{"compound": "InS", "system": "sheet", "method": "PBEsol", "electron affinity [eV]": 4.76}
{"compound": "In3GaS4", "system": "sheet, +0.5% biaxial strain in its plane", "method": "PBE", "remark": "doubtful", "electron affinity [eV]": 4.47}
{"compound": "Zr3SnS8", "system": "2D sheet", "method": "HSE06", "electron affinity [eV]": 6.20}
{"compound": "manganous chloride", "system": "2D sheet, on the lattice of MgCl2", "method": "HSE06", "electron affinity [eV]": 3.28}
{"compound": "MoSSe", "system": "sheet", "method": "PBEsol", "electron affinity [eV]": 4.02}
{"compound": "molybdenum(IV) selenide", "system": "2D sheet, -2% biaxial strain in its plane", "method": "r2SCAN", "electron affinity [eV]": 3.77}
{"compound": "diyttrium trisulfide", "system": "2D sheet", "method": "HSE06@PBE", "electron affinity [eV]": 4.18}
{"compound": "WMoS4", "system": "sheet, +1% uniaxial strain in its plane, at right angles to a shortest lattice vector", "method": "TPSS", "electron affinity [eV]": 4.07}